crystal & space group & system & method & remark & engineering shear strain at peak shear stress [%] \\
\hline
ZnO & P63mc & wurtzite structure, in shear on (11-20) along [0001], other stresses relaxed & PBEsol & not checked against measurements; in r2SCAN an instability sets in before the peak & 30.3 \\